wurtzite AlN (space group P63mc), +1.2% biaxial strain in the (0001) plane by GGA-PBEsol -> strain normal to the (0001) plane -0.748 %
InBP2 (space group R3m), +1.2% biaxial strain in the (0001) plane by GGA-PBE -> strain normal to the (0001) plane -0.491 %
CdHgTe2 (space group P3m1), +1.5% biaxial strain in the (0001) plane by GGA-PBEsol -> strain normal to the (0001) plane -1.155 %
ordered Mg0.5Zn0.5S0.625Se0.375 (space group R3m), -3% biaxial strain in the (0001) plane by GGA-PBEsol -> strain normal to the (0001) plane 2.170 %
Sn3SeTe2 (space group P-3m1), -2.25% biaxial strain in the (0001) plane by GGA-PBEsol -> strain normal to the (0001) plane 2.630 %
Co3Mn2S2 (space group R-3m), -4.5% biaxial strain in the (0001) plane by GGA-PBEsol -> strain normal to the (0001) plane 4.197 %
NbPBr (space group P-6m2), -0.5% biaxial strain in the (0001) plane by PBE+D3(BJ) -> strain normal to the (0001) plane 0.266 %
intermetallic LuRe6Sn6 (space group P6/mmm), -1.2% biaxial strain in the (0001) plane by GGA-PBEsol -> strain normal to the (0001) plane 0.901 %
manganese iron telluride (MnFeTe2) (space group P-3m1), +0.5% biaxial strain in the (0001) plane by GGA-PBEsol -> strain normal to the (0001) plane -0.393 %
GeBi2Sb2Te7 (space group P-3m1), +1% biaxial strain in the (0001) plane by rev-vdW-DF2 -> strain normal to the (0001) plane -1.110 %
Ga2AlP2As (space group P3m1), -1.2% biaxial strain in the (0001) plane by GGA-PBE -> strain normal to the (0001) plane 0.543 %
ordered W0.5Mo0.5Se1.5Te0.5 (space group P3m1), -2.4% biaxial strain in the (0001) plane by r2SCAN+D3(BJ) -> strain normal to the (0001) plane 1.083 %